KFe2Cl6 [P-1] by r2SCAN+U+rVV10 shifted to the HSE06 gap => refractive index at 589 nm (at 45° from c) 1.87, refractive index at 589 nm (at 17° from b) 2.01, refractive index at 589 nm (at 43° from a) 2.07
Rb2AcPuS4 [P2/m, #10] by r2SCAN+rVV10 shifted to the HSE06 gap => refractive index at 589 nm (nearly perpendicular to the ab plane) 2.02, refractive index at 589 nm (at 4° from a) 2.17, refractive index at 589 nm (along b) 2.20
Rb2CuNiO4 [Fdd2, #43] by r2SCAN+U shifted to the HSE06 gap => refractive index at 589 nm (along a) 2.15, refractive index at 589 nm (along b) 1.89, refractive index at 589 nm (along c) 1.54
SrYF5 [P4/mmm, #123] by r2SCAN shifted to the HSE06 gap => refractive index at 589 nm (across c) 1.55, refractive index at 589 nm (along c) 1.54